DFT results

Ru_Al at the Σ5 (310)[001] STGB of CsCl-type RhAl, solute on the Al site 1.3 Å away from the interface plane, boundary area of 0.84 nm² per solute atom
functional: DFT-r2SCAN
remark: not checked against measurements; a lower, rearranged form isn't counted
E_seg relative to a substitutional site in bulk RhAl (negative if bound): -0.97 eV